When orthorhombic ordered Zn₀.₅Hg₀.₅Se₀.₅Te₀.₅ (space group Pmm2) (+1% biaxial (100) strain at constant perpendicular cell length) is calculated with SevenNet-0 (machine-learned potential), the frequency of the lowest Γ-point optical mode (negative values denote imaginary frequencies) is 33.96 cm-1.